Computed values

According to r2SCAN+rVV10, (1,3-cyclohexadiene)(methylcyclopentadienyl)iridium adsorbed on bare Ir(111) (associative (non-dissociative) adsorption at 0.98 nm⁻²) (remark: partly dissociated, with a bond stretched by over 18%) has a largest change in Ir-C bond length on adsorption of 1.966 angstrom, a maximum adsorption-induced C–C bond length change of 0.078 angstrom and a largest change in C-H bond length on adsorption of 0.016 angstrom.